{"compound": "MgClF", "space_group": "P4/nmm", "method": "r2SCAN", "ε_inf": 2.69, "min. optical phonon freq. (Γ point) [cm⁻¹]": 60, "max. Gamma-point phonon frequency (incl. LO/TO splitting) [cm⁻¹]": 528, "mean polar phonon frequency [cm⁻¹]": 69}
{"compound": "CuNbBr₃Cl₃", "space_group": "R3, no. 146", "method": "HSE06", "computed E_gap [eV]": 1.49}
{"compound": "r-boron nitride", "space_group": "R3m, no. 160", "method": "r2SCAN", "ε_inf": 3.85, "measured": "BN (phase not stated): electronic permittivity 4.5 (optical dielectric constant)"}
{"compound": "Al2SnO(BO3)2", "space_group": "R-3", "method": "r²SCAN+rVV10", "net spin moment [μ_B/atom]": 0.00}